First-principles data

When HfMoN2 (P-6m2) is calculated with PET-OMat-S (machine-learned potential), the C44 is 118.1 GPa, the Voigt-Reuss-Hill Poisson ratio ν_VRH is 0.311, the polycrystalline longitudinal sound velocity is 6.220 km s⁻¹, the transverse wave speed c_T in a polycrystalline solid is 3.260 km s⁻¹ and the θ_D from elastic constants is 491.9 K.
We ran PET-OMat-S (machine-learned potential) on Ti3CrMo2N6 (P-6) and found that its C44 is 120.8 GPa, its ω_max(Γ) of the simulation cell is 667.0 1/cm and its energy of mixing ΔE_mix (reference states: TiMoN2 and TiCrN2, both in space group P-6) is -4.379 meV per atom.
We ran MACE-MPA-0 (machine-learned potential) on ordered Mg0.5Zn0.5O (P3m1) and found that its C44 is 40.90 GPa, its Voigt-Reuss-Hill Poisson ratio ν_VRH is 0.346, its polycrystalline longitudinal sound velocity is 6.678 km s⁻¹, its transverse wave speed c_T in a polycrystalline solid is 3.244 km s⁻¹ and its θ_D from elastic constants is 470.6 K.
When BaCaMoWO8 (I-4) is calculated with PET-OMat-S (machine-learned potential), the C44 is 20.60 GPa, the ω_max(Γ) of the simulation cell is 854.6 1/cm, the energy of mixing ΔE_mix (reference states: BaCaW2O8 and BaCaMo2O8, both in space group I-4) is -1.767 meV per atom, the Voigt-Reuss-Hill Poisson ratio ν_VRH is 0.328, the polycrystalline longitudinal sound velocity is 4.232 km s⁻¹ and the transverse wave speed c_T in a polycrystalline solid is 2.140 km s⁻¹.
When MoSeTe (P63mc) is calculated with PET-OMAD-S+D3(BJ) (machine-learned potential), the C44 is 34.42 GPa and the Voigt-Reuss-Hill Poisson ratio ν_VRH is 0.254.
We ran EAM (force field) on Ni2Al5 (P63/mmc) (remark: doubtful: it relaxed to a cell whose proportions differ from the given one's by over 8%) and found that its C44 is 26.45 GPa and its Voigt-Reuss-Hill Poisson ratio ν_VRH is 0.370.
When PdNiAgIn2 (P3m1) is calculated with SevenNet-0 (machine-learned potential), the C44 is 18.60 GPa.
We ran PBE on GaInSb2 (P3m1) (remark: doubtful) and found that its C44 is 18.86 GPa, its Voigt-Reuss-Hill Poisson ratio ν_VRH is 0.275 and its Vickers hardness (empirical model) is 3.243 GPa.
We ran PBE on ordered Ta0.5Nb0.5N (P-6m2) and found that its C44 is 224.8 GPa, its Voigt-Reuss-Hill Poisson ratio ν_VRH is 0.217, its polycrystalline longitudinal sound velocity is 7.422 km s⁻¹, its transverse wave speed c_T in a polycrystalline solid is 4.463 km s⁻¹ and its θ_D from elastic constants is 662.0 K.
When YVRu2 (P4/mmm) is calculated with SevenNet-0 (machine-learned potential), the C44 is 21.98 GPa, the Voigt-Reuss-Hill Poisson ratio ν_VRH is 0.409, the polycrystalline longitudinal sound velocity is 4.980 km s⁻¹, the transverse wave speed c_T in a polycrystalline solid is 1.951 km s⁻¹ and the θ_D from elastic constants is 258.6 K.
We ran PET-MAD-S 1.6 (machine-learned potential) on Zr3NbB8 (P6/mmm) and found that its C44 is 225.6 GPa, its ω_max(Γ) of the simulation cell is 716.9 1/cm, its energy of mixing ΔE_mix (reference states: ZrB2 and NbB2, both in space group P6/mmm) is -8.708 meV per atom, its Voigt-Reuss-Hill Poisson ratio ν_VRH is 0.127, its polycrystalline longitudinal sound velocity is 8.441 km s⁻¹ and its transverse wave speed c_T in a polycrystalline solid is 5.516 km s⁻¹.
When CsHfBr3 (P63/mmc) is calculated with PET-OMat-S (machine-learned potential), the C44 is 8.36 GPa, the ω_max(Γ) of the simulation cell is 174.4 1/cm, the Voigt-Reuss-Hill Poisson ratio ν_VRH is 0.254, the polycrystalline longitudinal sound velocity is 2.252 km s⁻¹, the transverse wave speed c_T in a polycrystalline solid is 1.293 km s⁻¹ and the θ_D from elastic constants is 131.1 K.
We ran Stillinger-Weber (force field) on HgZnSeTe (R3m) and found that its C44 is 20.04 GPa, its Voigt-Reuss-Hill Poisson ratio ν_VRH is 0.345, its polycrystalline longitudinal sound velocity is 3.381 km s⁻¹, its transverse wave speed c_T in a polycrystalline solid is 1.643 km s⁻¹ and its θ_D from elastic constants is 181.7 K.
When ordered InP0.8Sb0.2 (R3m) is calculated with PET-OMAD-S+D3(BJ) (machine-learned potential), the C44 is 12.18 GPa.
When ScCoTeSe (P3m1) is calculated with PET-OMat-S (machine-learned potential), the C44 is 22.55 GPa, the Voigt-Reuss-Hill Poisson ratio ν_VRH is 0.320, the polycrystalline longitudinal sound velocity is 3.835 km s⁻¹, the transverse wave speed c_T in a polycrystalline solid is 1.972 km s⁻¹ and the θ_D from elastic constants is 238.2 K.
When Nb2WCrN2 (P4mm) is calculated with PET-OMat-S (machine-learned potential), the C44 is 107.0 GPa, the Voigt-Reuss-Hill Poisson ratio ν_VRH is 0.289, the polycrystalline longitudinal sound velocity is 6.760 km s⁻¹, the transverse wave speed c_T in a polycrystalline solid is 3.680 km s⁻¹ and the θ_D from elastic constants is 533.2 K.
When K5Sr2Sb3 (I4/mmm) is calculated with PBEsol, the C44 is 11.20 GPa.
We ran PET-OMat-S+D3(BJ) (machine-learned potential) on ordered In0.75Ga0.25S (P3m1) and found that its C44 is 10.09 GPa and its Voigt-Reuss-Hill Poisson ratio ν_VRH is 0.281.
When hafnon (HfSiO4) is calculated with MACE-MPA-0 (machine-learned potential), the C44 is 105.4 GPa, the Voigt-Reuss-Hill Poisson ratio ν_VRH is 0.292, the polycrystalline longitudinal sound velocity is 7.264 km s⁻¹, the transverse wave speed c_T in a polycrystalline solid is 3.934 km s⁻¹ and the θ_D from elastic constants is 587.6 K.
We ran PET-OMat-S (machine-learned potential) on CuZnSSe (P3m1) and found that its C44 is 19.60 GPa, its Voigt-Reuss-Hill Poisson ratio ν_VRH is 0.355, its polycrystalline longitudinal sound velocity is 4.434 km s⁻¹, its transverse wave speed c_T in a polycrystalline solid is 2.104 km s⁻¹ and its θ_D from elastic constants is 257.6 K.
When Fe4Co3Ni (P4/mmm) is calculated with SevenNet-l3i5 (machine-learned potential) (remark: doubtful: it relaxed to a cell whose proportions differ from the given one's by over 8%), the C44 is 128.6 GPa.
We ran SevenNet-l3i5 (machine-learned potential) on Cs5Sr2Sb3 (I4/mmm) and found that its C44 is 5.13 GPa, its Voigt-Reuss-Hill Poisson ratio ν_VRH is 0.296, its polycrystalline longitudinal sound velocity is 2.198 km s⁻¹, its transverse wave speed c_T in a polycrystalline solid is 1.182 km s⁻¹ and its θ_D from elastic constants is 106.3 K.
We ran SevenNet-l3i5 (machine-learned potential) on ordered AlIn0.5Ga0.5O3 (R3) and found that its C44 is 87.45 GPa, its ω_max(Γ) of the simulation cell is 681.0 1/cm, its Voigt-Reuss-Hill Poisson ratio ν_VRH is 0.282, its polycrystalline longitudinal sound velocity is 7.647 km s⁻¹, its transverse wave speed c_T in a polycrystalline solid is 4.216 km s⁻¹ and its θ_D from elastic constants is 649.0 K.
We ran SevenNet-0 (machine-learned potential) on ZrTiInN (P-6m2) and found that its C44 is 44.35 GPa.
We ran PET-OMAD-S (machine-learned potential) on AlB2-type YB2 (P6/mmm) and found that its C44 is 153.9 GPa, its Voigt-Reuss-Hill Poisson ratio ν_VRH is 0.152, its polycrystalline longitudinal sound velocity is 8.107 km s⁻¹, its transverse wave speed c_T in a polycrystalline solid is 5.195 km s⁻¹ and its θ_D from elastic constants is 745.6 K.
We ran PBEsol on ordered In0.5GaAl0.5O3 (R3) and found that its C44 is 83.84 GPa, its ω_max(Γ) of the simulation cell is 667.6 1/cm, its energy of mixing ΔE_mix (reference states: Ga3AlO6 and In3AlO6, both in space group R3) is 21.03 meV per atom, its Voigt-Reuss-Hill Poisson ratio ν_VRH is 0.299, its polycrystalline longitudinal sound velocity is 7.261 km s⁻¹ and its transverse wave speed c_T in a polycrystalline solid is 3.886 km s⁻¹.
We ran GFN1-xTB (tight binding) on ordered Si0.5Ge0.3Sn0.2 (R3m) and found that its C44 is 26.62 GPa, its Voigt-Reuss-Hill Poisson ratio ν_VRH is 0.334 and its Vickers hardness (empirical model) is 3.892 GPa.
We ran SevenNet-l3i5 (machine-learned potential) on ScInGa2O6 (P-3m1) and found that its C44 is 93.07 GPa.
When FePdPb4 (I422) is calculated with EAM (force field) (remark: doubtful: it relaxed to a cell whose proportions differ from the given one's by over 8%), the C44 is 18.52 GPa.
When Nb2VCN2 (I4/mmm) is calculated with PET-OMat-S (machine-learned potential), the C44 is 89.52 GPa, the Voigt-Reuss-Hill Poisson ratio ν_VRH is 0.287, the polycrystalline longitudinal sound velocity is 7.778 km s⁻¹, the transverse wave speed c_T in a polycrystalline solid is 4.251 km s⁻¹ and the θ_D from elastic constants is 641.5 K.
When ZrTaNb2N4 (P3m1) is calculated with PET-MAD-S 1.6 (machine-learned potential), the C44 is 171.8 GPa.
We ran MACE-MPA-0 (machine-learned potential) on Cd2Hg3Zn3S8 (P3m1) and found that its C44 is 15.94 GPa and its Voigt-Reuss-Hill Poisson ratio ν_VRH is 0.346.